Computed values

harmonic transition-state theory on RPBE//rev-vdW-DF2 run on Rh(CO)₂* dissociation into Rh(CO)* and CO* on the Al/Rh-terminated RhAl(110) surface finished: log₁₀ of the forward rate constant k_f (s⁻¹) at 200 °C = 6.7, log₁₀ of the forward rate constant k_f (s⁻¹) at 300 °C = 7.8, log₁₀ of the forward rate constant k_f (s⁻¹) at 400 °C = 8.6, 300 °C reverse rate constant per site at unit coverages, log10(k/s⁻¹) = 8.6
harmonic transition-state theory on RPBE//rev-vdW-DF2 run on reaction AlH2(CH3CH(CH3)O)* → AlH(CH3CH(CH3)O)* + H* on Al-terminated γ-TiAl(110) (remark: the saddle has no imaginary mode on a rigid slab) finished: log₁₀ of the forward rate constant k_f (s⁻¹) at 200 °C = 11.4, log₁₀ of the forward rate constant k_f (s⁻¹) at 300 °C = 11.7, log₁₀ of the forward rate constant k_f (s⁻¹) at 400 °C = 11.8, 300 °C reverse rate constant per site at unit coverages, log10(k/s⁻¹) = 8.5, log10 of the reaction probability per incident gas molecule at 300 °C = 0.0
harmonic transition-state theory on optB88-vdW//rev-vdW-DF2 run on reaction HCl* → Cl* + H* on Si-terminated tetragonal MoSi2(112) precovered with 4.8 Si per nm², A = 1.24 nm² (remark: the same calculation in rev-vdW-DF2 missed its lab check on clean surfaces' barriers) finished: log₁₀ of the forward rate constant k_f (s⁻¹) at 200 °C = 10.5, log₁₀ of the forward rate constant k_f (s⁻¹) at 300 °C = 10.7, log₁₀ of the forward rate constant k_f (s⁻¹) at 400 °C = 10.8, log10 of the reaction probability per incident gas molecule at 300 °C = -0.4
harmonic transition-state theory on optB88-vdW//rev-vdW-DF2 run on reaction between surface-bound AlF and H that leaves Al and HF adsorbed on the (111) plane of iridium (remark: the same calculation in rev-vdW-DF2 missed its lab check on barriers; a lower minimum lies just before the saddle; no saddle was found on the path) finished: log10 of the forward rate constant in s⁻¹ at 200 °C, per site at unit coverages = -12.3, log10 of the forward rate constant in s⁻¹ at 300 °C, per site at unit coverages = -7.5, log10 of the forward rate constant in s⁻¹ at 400 °C, per site at unit coverages = -4.1
harmonic transition-state theory on optB88-vdW//rev-vdW-DF2 run on reaction Ni(CH2CHCH2)(Cp)* → Ni(Cp)* + CH2CHCH2* on Ni-terminated δ-Ni2Si(100) (axes b < a < c) (remark: the same calculation in rev-vdW-DF2 missed its lab check on barriers; the saddle is mainly another motion than the bond's breaking) finished: log₁₀ of the forward rate constant k_f (s⁻¹) at 200 °C = 11.4, log₁₀ of the forward rate constant k_f (s⁻¹) at 300 °C = 11.7, log₁₀ of the forward rate constant k_f (s⁻¹) at 400 °C = 11.9, 300 °C reverse rate constant per site at unit coverages, log10(k/s⁻¹) = 6.6, log10 of the reaction probability per incident gas molecule at 300 °C = 0.0
harmonic transition-state theory on r2SCAN+rVV10//rev-vdW-DF2 run on MoOF₄* → MoOF₃* + F* on Mo(111) (remark: the same calculation in rev-vdW-DF2 missed its lab check on barriers; it probably has a faster way to split) finished: log₁₀ of the forward rate constant k_f (s⁻¹) at 200 °C = 12.6, log₁₀ of the forward rate constant k_f (s⁻¹) at 300 °C = 12.6, log₁₀ of the forward rate constant k_f (s⁻¹) at 400 °C = 12.7, 300 °C reverse rate constant per site at unit coverages, log10(k/s⁻¹) = 1.9, log10 of the reaction probability per incident gas molecule at 300 °C = 0.0
harmonic transition-state theory on r2SCAN+rVV10//rev-vdW-DF2 run on CHNH* dissociation into CH* and NH* on the Al/Ir-terminated IrAl(110) surface (remark: the same calculation in rev-vdW-DF2 missed its lab check on barriers) finished: log₁₀ of the forward rate constant k_f (s⁻¹) at 200 °C = -0.7, log₁₀ of the forward rate constant k_f (s⁻¹) at 300 °C = 1.7, log₁₀ of the forward rate constant k_f (s⁻¹) at 400 °C = 3.4, 300 °C reverse rate constant per site at unit coverages, log10(k/s⁻¹) = 2.7
harmonic transition-state theory on r2SCAN+rVV10//rev-vdW-DF2 run on the reaction SiO* → O* + Si* on Si-terminated NiSi2(111) (remark: the same calculation in rev-vdW-DF2 missed its lab check on barriers) finished: log₁₀ of the forward rate constant k_f (s⁻¹) at 200 °C = -6.7, log₁₀ of the forward rate constant k_f (s⁻¹) at 300 °C = -3.2, log₁₀ of the forward rate constant k_f (s⁻¹) at 400 °C = -0.7, 300 °C reverse rate constant per site at unit coverages, log10(k/s⁻¹) = 6.9, log10 of the reaction probability per incident gas molecule at 300 °C = 0.0
harmonic transition-state theory on optB88-vdW//rev-vdW-DF2 run on surface reaction SiOH* → OH* + Si* on the Si-terminated Mo₅Si₃(110) surface (remark: the same calculation in rev-vdW-DF2 missed its lab check on barriers) finished: log₁₀ of the forward rate constant k_f (s⁻¹) at 200 °C = 1.6, log₁₀ of the forward rate constant k_f (s⁻¹) at 300 °C = 3.5, log₁₀ of the forward rate constant k_f (s⁻¹) at 400 °C = 4.9, 300 °C reverse rate constant per site at unit coverages, log10(k/s⁻¹) = 7.8
harmonic transition-state theory on rev-vdW-DF2 run on the reaction SiI3N(CH3)2* → N(CH3)2* + SiI3* on Si-terminated Mo3Si(110) (remark: this method missed its lab check on barriers; an adsorbate has partly split) finished: log₁₀ of the forward rate constant k_f (s⁻¹) at 200 °C = 9.8, log₁₀ of the forward rate constant k_f (s⁻¹) at 300 °C = 10.4, log₁₀ of the forward rate constant k_f (s⁻¹) at 400 °C = 10.8
harmonic transition-state theory on RPBE//rev-vdW-DF2 run on the reaction AlH(CH3)2Cl* + TaCl4* → Ta(CH3)Cl4* + AlH(CH3)Cl* on Al-terminated Al3Ta(110) (remark: the program warned about an electronic state; the saddle is only one stage's, and another may be higher; the barrier may be too low, as DFT didn't follow the whole path; DFT didn't follow the whole path) finished: log10 of the forward rate constant in s⁻¹ at 200 °C, per site at unit coverages = -15.2, log10 of the forward rate constant in s⁻¹ at 300 °C, per site at unit coverages = -10.6, log10 of the forward rate constant in s⁻¹ at 400 °C, per site at unit coverages = -7.4
harmonic transition-state theory on r2SCAN+rVV10//rev-vdW-DF2 run on Ru(C₂H₅)F₄(a) → Ru(C₂H₄)F₄(a) + H(a) on the Al-terminated (100) face of RuAl (remark: the same calculation in rev-vdW-DF2 missed its lab check on barriers) finished: log₁₀ of the forward rate constant k_f (s⁻¹) at 200 °C = -10.8, log₁₀ of the forward rate constant k_f (s⁻¹) at 300 °C = -6.9, log₁₀ of the forward rate constant k_f (s⁻¹) at 400 °C = -4.1, 300 °C reverse rate constant per site at unit coverages, log10(k/s⁻¹) = -7.0
harmonic transition-state theory on RPBE//rev-vdW-DF2 run on dissociation of SiIOC(CH₃)(CHC(CH₃)(O))* into acac* and SiI* on Si-terminated CoSi₂(111), acac: acetylacetonate finished: log₁₀ of the forward rate constant k_f (s⁻¹) at 200 °C = 1.7, log₁₀ of the forward rate constant k_f (s⁻¹) at 300 °C = 3.8, log₁₀ of the forward rate constant k_f (s⁻¹) at 400 °C = 5.2, 300 °C reverse rate constant per site at unit coverages, log10(k/s⁻¹) = -1.1
harmonic transition-state theory on optB88-vdW//rev-vdW-DF2 run on SiCl₂N(CH₃)₂_ad → SiClN(CH₃)₂_ad + Cl_ad on TiSi₂(021) (C49 phase, Si termination, axes b > c > a) (remark: the same calculation in rev-vdW-DF2 missed its lab check on barriers; the barrier may be too low, as DFT didn't follow the whole path) finished: log₁₀ of the forward rate constant k_f (s⁻¹) at 200 °C = 10.7, log₁₀ of the forward rate constant k_f (s⁻¹) at 300 °C = 11.0, log₁₀ of the forward rate constant k_f (s⁻¹) at 400 °C = 11.2, 300 °C reverse rate constant per site at unit coverages, log10(k/s⁻¹) = 6.0
harmonic transition-state theory on r2SCAN+rVV10//rev-vdW-DF2 run on transformation of surface-bound Ta(NH₃)Br₃ into surface-bound Ta(HBr)(NH₂)Br₂ on the nitrogen-terminated (10-11) face of epsilon-TaN (remark: the same calculation in rev-vdW-DF2 missed its lab check on barriers; only an estimate, as no saddle converged) finished: log₁₀ of the forward rate constant k_f (s⁻¹) at 200 °C = -7.5, log₁₀ of the forward rate constant k_f (s⁻¹) at 300 °C = -4.1, log₁₀ of the forward rate constant k_f (s⁻¹) at 400 °C = -1.6, decadic logarithm of the backward rate coefficient in s⁻¹ at 300 °C = 9.5
harmonic transition-state theory on RPBE//rev-vdW-DF2 run on bond-breaking step that turns adsorbed SiFCH₃ into adsorbed SiCH₃ plus fluorine adatom on Ni/Si-terminated NiSi(111) finished: log₁₀ of the forward rate constant k_f (s⁻¹) at 200 °C = 5.1, log₁₀ of the forward rate constant k_f (s⁻¹) at 300 °C = 6.4, log₁₀ of the forward rate constant k_f (s⁻¹) at 400 °C = 7.3, 300 °C reverse rate constant per site at unit coverages, log10(k/s⁻¹) = -0.1